Calculated properties

(001)-oriented CoNiSi4 surface (space group C2/m), 19.2 Å slab
functional: WC
calculated band gap: 0.00 eV

BaInBO3F2 (space group P-62c), neutral barium vacancy (VBa), 48-atom supercell
functional: GGA-PBEsol
mean outward shift of the defect site's first shell of neighbours: 0.133 Å
largest shift of a host atom: 0.247 Å

graphite (C) (space group P63/mmc), sheet, 1 layer
functional: rev-vdW-DF2
remark: doubtful
cleavage energy: 0.36 J/m2

low quartz (SiO2), (0001) facet, 9.1 Å slab
functional: GGA-PBE
remark: doubtful: it includes the strain energy of another functional's geometry
surface energy: 2.29 J/m2
measured: SiO2 (quartz, P3121): mean surface energy = 0.78 J/m² (powder)

(110)-oriented TiWRuCu surface (space group P4mm), 8.8 Å slab
functional: AM05
remark: doubtful: it includes the strain energy of another functional's geometry
surface energy: 2.41 J/m2

SnS2 (space group I-42d)
functional: GGA-PBE
lattice constant a: 6.139 Å
lattice constant c: 9.852 Å
density: 3.271 g/cm³
mean distance to the nearest neighbour: 2.434 Å
shortest distance between two atoms: 2.434 Å
measured: SnS2 (P-3m1): density = 4.5 g/cm³ (288 to 298 K)

rock-salt InTe
functional: GGA-PBE
density of states within about 0.2 eV of the Fermi level: 0.500 states/eV per atom
mean Fermi velocity: 9.303 10⁵ m/s

SrCu2Sb2 (space group P4/nmm), neutral antimony vacancy (VSb) (4-fold site), 30-atom cell, chemical potentials of the pure elements
functional: optB88-vdW
remark: doubtful: it includes the strain energy of another functional's geometry
formation energy: -0.08 eV

HfTiC2 (space group R-3m), neutral interstitial hydrogen atom (H(i)), 28-atom cell, chemical potentials of the pure elements
functional: rSCAN
remark: doubtful: it includes the strain energy of another functional's geometry
formation energy: 0.60 eV

(11-20)-oriented Y2ScInN4 surface (space group R-3m), 8.3 Å slab
functional: LDA
calculated band gap: 0.61 eV

(11-20)-oriented WC-type TaN surface, 10.2 Å slab
functional: GGA-PBEsol
surface energy: 3.46 J/m2

(001)-oriented B20 RuSi surface, 9.5 Å slab
functional: GGA-PBE
mean distance to the nearest neighbour: 2.423 Å
distance between the film's outermost nuclei: 7.835 Å
shortest distance between two atoms: 2.399 Å